Ge-alloyed polar Pca2₁ ZrO2 with Ge on 6.25% of cation sites, (001) film at -1% biaxial strain, one quasi-random Zr30Ge2O64 cell, single domain, axis 1 the long one and 3 along the polarization as counted from fluorite
functional: r²SCAN+rVV10
remark: not checked against measurements
piezoelectric constant e33: -1.62 C/m²
piezoelectric constant e31: -1.86 C/m²
piezoelectric constant e32: -2.23 C/m²
piezoelectric constant e15: -0.25 C/m²
piezoelectric constant e24: 0.94 C/m²

gas-phase reaction Hf(CH3)2Cp2 + cyclo[OSiH2OSiH2] → Hf(OSiH2OSiH2CH3)(CH3)Cp2, second reactant: a molecular model of a siloxane ring of two Si; surface modeled: silica
functional: r²SCAN-D4//ωB97X-D3(BJ)
remark: not checked against measurements
activation enthalpy at 298 K (from separated reactants, singlet path): 8.8 kJ/mol